## ordered Zr0.2Ti0.8Se2 (P-3m1, #164), at 4 GPa
GFN1-xTB (tight binding) results
remark: doubtful: it relaxed to a cell whose proportions differ from the given one's by over 8%
V/N: 18.9 Å^3/atom

## NaPb4Ta3O12 (Im-3m, #229), on the lattice of NaBa4Ta3O12
HSE06 results
average electron effective mass: 0.28 m₀